According to PET-OMat-S (machine-learned potential), Bi2 Cd1 Sn1 [P4/mmm, no. 123] has a lowest zone-center optical phonon frequency (negative if imaginary) of 34.05 1/cm.